DFT results

WN (P63mc), (10-10) surface, 5.1 Å film
functional: DFT (PBE)
workfunction: 4.89 eV
experiment: WN (phase not stated): work function 5 eV (capacitor top electrode material)

BiSbSe3(010) slab (No. 9), 7.5 Å film
functional: rSCAN
electron affinity χ: 4.11 eV

Al3As2Sb (No. 119), neutral vacant antimony site (Va_Sb), 30-atom cell
functional: LAK
theoretical widest DOS gap near the Fermi level EF: 1.195 eV
theoretical ε(lowest unoccupied) − ε(highest occupied): 0.000 eV

Zn2STe(11-20) slab (No. 160), 8.1 Å film
functional: SevenNet-0 (machine-learned potential)
γ_surf: 0.16 J/m2